DFT results

When the (001) surface of Ti2TaGe6 (space group C222) (13.5 Å thick layer) is calculated with DFT-HSE06, the work function is 4.16 eV.

We ran DFT-r2SCAN on the (010) surface of TiTaAl2C4 (space group C2/m) (4.6 Å thick layer) and found that its work function is 4.55 eV.